Formula	Symmetry	Case	Functional	Result
tetragonal Ca<sub>4</sub>BiSbO(110) surface	I4mm	terminated by a half-occupied layer of Ca, with Ca<sub>2</sub>BiSbO beneath	r2SCAN+rVV10	outer atoms move out from slab middle (Ca) -0.26 Å
orthorhombic BaZn<sub>5</sub>(001) surface	Cmcm	terminated by a half-occupied layer of Zn, with BaZn<sub>3</sub> beneath	r2SCAN meta-GGA	outer atoms move out from slab middle (Zn) -0.29 Å
hexagonal Fe₄TmB (101̄1)	P6/mmm, #191	terminated by a half layer of Tm over Fe	r2SCAN meta-GGA	outer atoms move out from slab middle (Tm) -0.11 Å
cubic AgTe<sub>3</sub>(211) surface	Im-3m	terminated by a half-occupied layer of Te, with AgTe beneath	r2SCAN+rVV10	outer atoms move out from slab middle (Te) -0.26 Å
La2Ni4GaP3	P-4m2	(112) surface, ending in NiP over La2Ni2GaP	r2SCAN meta-GGA	outer atoms move out from slab middle (Ni) -0.38 Å; outer atoms move out from slab middle (P) -0.19 Å
trigonal Dy<sub>2</sub>O<sub>2</sub>(CN<sub>2</sub>)	P-3m1	(10-10) surface, terminated by a half-occupied layer of CN<sub>2</sub>, with DyO beneath	r2SCAN meta-GGA	outer atoms move out from slab middle (C) -0.25 Å
HoCo3Cu2	P6/mmm	(10-11) surface, ending in half a plane of Co over Cu	r2SCAN meta-GGA	outer atoms move out from slab middle (Co) -0.13 Å
WC-type niobium mononitride(0001) surface	-	terminated by a half-occupied layer of N, with Nb beneath	r2SCAN meta-GGA	outer atoms move out from slab middle (N) -0.32 Å
AgHg2AlSe4	I-42m	(001) surface, ending in half a plane of Hg over 2 Se	r2SCAN+rVV10	outer atoms move out from slab middle (Hg) -1.30 Å
V3Sn	Cmcm	(010) surface, ending in VSn over 2 V	r2SCAN meta-GGA	outer atoms move out from slab middle (V) -0.02 Å; outer atoms move out from slab middle (Sn) 0.12 Å
tetragonal NbRu(100) surface	-	terminated by a half-occupied layer of Ru, with Nb beneath	r2SCAN meta-GGA	outer atoms move out from slab middle (Ru) -0.33 Å
tetragonal VAu<sub>4</sub>(121) surface	I4/m	VAu<sub>4</sub>-terminated, with VAu<sub>4</sub> beneath	r2SCAN meta-GGA	outer atoms move out from slab middle (Au) 0.06 Å; outer atoms move out from slab middle (V) -0.09 Å
orthorhombic Ta<sub>2</sub>P(010) surface	Pnnm	Ta-terminated, with TaP beneath	r2SCAN meta-GGA	outer atoms move out from slab middle (Ta) -0.31 Å
monoclinic CuWO<sub>3</sub>F<sub>2</sub>(001) surface	P2<sub>1</sub>/m	terminated by a half-occupied layer of Cu, with 2 F beneath	r2SCAN meta-GGA	outer atoms move out from slab middle (Cu) -1.41 Å
triclinic C<sub>8</sub>H<sub>24</sub>F<sub>6</sub>N<sub>7</sub>NiP(010) surface	P-1	terminated by 2 H, with H and C<sub>3</sub>H beneath	r2SCAN+rVV10	outer atoms move out from slab middle (H) 0.00 Å
tetragonal MgIr<sub>2</sub>O<sub>6</sub>(100) surface	P4<sub>2</sub>/mnm	terminated by 3 O, with MgIr<sub>2</sub> beneath	r2SCAN meta-GGA	outer atoms move out from slab middle (O) 0.14 Å
tetragonal CaLaMg(100) surface	P4/nmm	terminated by a half-occupied layer of CaLaMg, with CaLaMg beneath	r2SCAN meta-GGA	outer atoms move out from slab middle (Ca) -0.07 Å; outer atoms move out from slab middle (La) -0.15 Å; outer atoms move out from slab middle (Mg) 0.09 Å
NiPt2	I4/mmm	(101) surface, ending in half a plane of Ni over Pt	r2SCAN meta-GGA	outer atoms move out from slab middle (Ni) -0.27 Å
tetragonal CaAu<sub>2</sub>Si<sub>2</sub>(103) surface	I4/mmm	Au-terminated, with Si beneath	r2SCAN meta-GGA	outer atoms move out from slab middle (Au) -0.32 Å
tetragonal La<sub>5</sub>ZnTe<sub>4</sub>(310) surface	I4/m	La<sub>5</sub>ZnTe<sub>4</sub>-terminated, with La<sub>5</sub>ZnTe<sub>4</sub> beneath	r2SCAN+rVV10	outer atoms move out from slab middle (Te) 0.22 Å; outer atoms move out from slab middle (Zn) -0.14 Å
rock-salt manganese mononitride(210) surface	-	terminated by a half-occupied layer of MnN, with MnN beneath	r2SCAN meta-GGA	outer atoms move out from slab middle (Mn) -0.07 Å; outer atoms move out from slab middle (N) -0.15 Å
monoclinic TeSe<sub>2</sub>(111) surface	C2/m	TeSe<sub>2</sub>-terminated, with TeSe<sub>2</sub> beneath	r2SCAN+rVV10	outer atoms move out from slab middle (Te) 0.00 Å
SrSiO3	P-1	(001) surface, ending in 2 O over O	r2SCAN meta-GGA	outer atoms move out from slab middle (O) -0.08 Å
orthorhombic YPdSi<sub>2</sub>(001) surface	Pnma	Si-terminated, with Y beneath	r2SCAN meta-GGA	outer atoms move out from slab middle (Si) 0.07 Å
monoclinic GaAlO3	C2/m	(20-1) surface, ending in Ga over O	r2SCAN meta-GGA	outer atoms move out from slab middle (Ga) -0.61 Å
monoclinic NiPdSi<sub>2</sub>(10-1) surface	P2<sub>1</sub>/m	Si-terminated, with Si and NiPd beneath	r2SCAN meta-GGA	outer atoms move out from slab middle (Si) -0.05 Å
monoclinic NbRh(100) surface	P2/m	terminated by a half-occupied layer of Rh, with NbRh beneath	r2SCAN meta-GGA	outer atoms move out from slab middle (Rh) -0.21 Å
trigonal silver indium molybdate (AgInMo<sub>2</sub>O<sub>8</sub>)	P-3m1	(10-12) surface, terminated by O (out of MoO<sub>4</sub>), with MoO<sub>3</sub> (out of MoO<sub>4</sub>) and AgIn beneath	r2SCAN meta-GGA	outer atoms move out from slab middle (O) 0.09 Å
SrGaAlTe4	P4/nbm	(100) surface, ending in 2 Te over SrGaAl	r2SCAN+rVV10	outer atoms move out from slab middle (Te) 0.08 Å
orthorhombic TiPd<sub>3</sub>Al(001) surface	Cmcm	TiPd<sub>3</sub>Al-terminated, with TiPd<sub>3</sub>Al beneath	r2SCAN meta-GGA	outer atoms move out from slab middle (Al) -0.07 Å; outer atoms move out from slab middle (Ti) -0.04 Å
tetragonal Ca<sub>3</sub>PdAg<sub>2</sub>(101) surface	P4/mmm	CaAg-terminated, with CaPd beneath	r2SCAN meta-GGA	outer atoms move out from slab middle (Ag) -0.17 Å; outer atoms move out from slab middle (Ca) -0.12 Å
monoclinic ZnB₃O₇H₃ (011)	P2₁/c, #14	terminated by H (out of ZnH) over a half layer of H, O, Zn (out of ZnH) and BO₂H	r2SCAN meta-GGA	outer atoms move out from slab middle (H) -0.08 Å